GGA-PBEsol run on MgAgAs-type TiPtGe finished: lowest optical phonon at the zone centre (negative if imaginary) = 198.5 cm⁻¹
PET-OMAD-S (machine-learned potential) run on InGa4P3As2 (R3m) finished: lowest optical phonon at the zone centre (negative if imaginary) = 40.42 cm⁻¹
GGA-PBEsol run on 4H-silicon carbide, biaxially strained by +3% in the (0001) plane finished: lowest optical phonon at the zone centre (negative if imaginary) = 188.4 cm⁻¹, mean electronic relative permittivity = 7.369 [measured: unstrained SiC (4H, P63mc): electronic permittivity 6.78 (along c)]
PBE+D3(BJ) run on tungsten molybdenum sulfide (WMoS₄) (P6̄m2, No. 187), under uniaxial strain of -2.4% in the [112̄0] direction finished: lowest optical phonon at the zone centre (negative if imaginary) = 33.32 cm⁻¹, mean electronic relative permittivity = 12.12, long-wavelength refractive index (mean over directions) = 3.482
GFN1-xTB (tight binding) run on SiGe (P2₁/m, No. 11) finished: lowest optical phonon at the zone centre (negative if imaginary) = 68.05 cm⁻¹
GGA-PBE run on cubic magnesium stannide finished: lowest optical phonon at the zone centre (negative if imaginary) = 187.4 cm⁻¹
GGA-PBE run on w-boron nitride, biaxially strained by +1.5% in the (0001) plane finished: lowest optical phonon at the zone centre (negative if imaginary) = 470.1 cm⁻¹
PET-MAD-S 1.6 (machine-learned potential) run on LiCdF3 (Pm-3m) finished: lowest optical phonon at the zone centre (negative if imaginary) = -240.9 cm⁻¹
GGA-PBEsol run on scandium niobate (ScNbO₄) (I4̄m2, No. 119) finished: lowest optical phonon at the zone centre (negative if imaginary) = -43.05 cm⁻¹
GGA-PBEsol run on ZrNCl, sheet finished: lowest optical phonon at the zone centre (negative if imaginary) = 122.0 cm⁻¹
rev-vdW-DF2 run on SnSeTe (R3m, No. 160), lattice parameters set to MoSeTe values finished: lowest optical phonon at the zone centre (negative if imaginary) = 59.08 cm⁻¹
PET-OMat-S+D3(BJ) (machine-learned potential) run on Al₄TeSeS₂ (P3m1, No. 156) finished: lowest optical phonon at the zone centre (negative if imaginary) = -28.76 cm⁻¹
WC run on strontium hafnium tin oxide (Sr₂HfSnO₆) (I4/m, No. 87) finished: lowest optical phonon at the zone centre (negative if imaginary) = -70.80 cm⁻¹
PET-OMat-S+D3(BJ) (machine-learned potential) run on tungsten disulfide (WS₂) (P6₃/mmc, No. 194) finished: lowest optical phonon at the zone centre (negative if imaginary) = 22.69 cm⁻¹
GFN1-xTB (tight binding) run on Ga₆P₄SbAs (Cm, No. 8) finished: lowest optical phonon at the zone centre (negative if imaginary) = 55.48 cm⁻¹
PET-OMAD-S (machine-learned potential) run on tantalum vanadium nitride (TaVN₂) (Imm2, No. 44) finished: lowest optical phonon at the zone centre (negative if imaginary) = 265.5 cm⁻¹